Calculations on ordered TaAs₀.₂₅P₀.₇₅ (Cm) with SOGGA yield a calculated energy gap of 0.00 eV.

With revTPSS, we obtain for ScPd₂Mg₂ (P3̄m1) a calculated energy gap of 0.00 eV.

Calculations on AuCuInGaTe₄ (I4̄) with HISS+SOC yield a calculated energy gap of 0.88 eV.

Calculations on rock salt tantalum monocarbide (Fm3̄m) ((110) plane strained biaxially by +1.6%) with HSE yield a calculated energy gap of 0.00 eV.